Computed values

[r²SCAN] Mn5Si3-type Y₅Si₃, (0001)-oriented surface (remark: on (0001), next to Y): dissociation barrier of adsorbed H₂ (r2SCAN) = 0.00 eV, r2SCAN transition-state energy for H₂ dissociation = -0.15 eV